DFT results

We ran PBEsol on intermetallic CoAg₂Cu (space group P4/mmm, tetragonal) and found that its bulk modulus is 147 GPa. When AuAgZn2 (space group Fm-3m) is calculated with PBEsol, the bulk modulus is 129 GPa. When intermetallic SrPdPb₃ (space group I4mm, tetragonal) (keeping the SrPdSn₃ lattice) is calculated with HSE06, the bulk modulus is 83 GPa. We ran PET-MAD-S 1.6 (machine-learned potential) on Hf6CuTe2 (space group P-62m) and found that its bulk modulus is 123 GPa. When intermetallic Ti₅Pt₄Au (space group P4/mmm, tetragonal) is calculated with PBEsol, the bulk modulus is 205 GPa. We ran PET-OMat-S (machine-learned potential) on PbAuBiSe₃ (lead gold bismuth selenide) (space group P2₁/m, monoclinic) and found that its bulk modulus is 18 GPa. We ran PBEsol on intermetallic HfFeCoIn (space group F-43m, cubic) and found that its bulk modulus is 184 GPa. When LiSb₃O₄Cl₂ (space group Amm2, orthorhombic) is calculated with SevenNet-l3i5+D3(BJ) (machine-learned potential), the bulk modulus is 56 GPa.